r2SCAN predicts that an aluminum atom occupying a boron lattice site in CrB-type NbB (space group Cmcm) (substitution level 1/14) has a substitutional energy of 2.6 eV. PBEsol gives the MnCoPtAl(110) surface (space group F4̄3m) (4.2 Å thick film) a calculated bandgap of 0.0 eV. r2SCAN gives a phosphorus atom occupying a selenium lattice site (next to 2 Ta and 1 W) in TaWS₃Se (space group P1) (substitution level 1/4) (remark: doubtful: it includes the strain energy of another functional's geometry) a substitutional energy of 1.6 eV. PBEsol+DMFT gives a nickel atom occupying a cobalt lattice site in CoPtF₆ (space group R3̄) (substitution level 1/4) a long-time d-shell moment in the paramagnet (maximum over sites) of 2.893 μB and a maximum equal-time d-shell moment of 2.915 μB. rev-vdW-DF2 gives the (101) surface of Ti3Pd4 (space group I4/mmm) (9.6 Å film) a workfunction of 4.1 eV. r2SCAN gives a neutral Cr vacancy in MgCr2Te4 (space group Fd-3m) (28-atom cell) a total magnetic moment per cell of 18.09 μB and a largest local spin magnetic moment μ_spin of 3.308 μB. optB88-vdW gives TaNbMo4P6 (space group P-6m2) an electronic DOS in a window of about ±0.4 eV centered on the Fermi energy of 0.453 states/eV per atom. HSE06 predicts that the TlSe-type In₀.₅Ga₀.₅Se(100) surface (space group I4/mcm) (8.1 Å thick film) has a calculated bandgap of 0.0 eV.